Computed values

We ran r2SCAN+rVV10 on GaSe monolayer on an In(001) electrode and found that its energy per unit area to separate the interface into unrelaxed slabs is 0.315 J m-2, its sheet-to-surface distance is 3.35 Å, its work function Φ of the contact is 3.98 eV and its change in vacuum level upon adsorption of the 2D material is 0.0456 eV.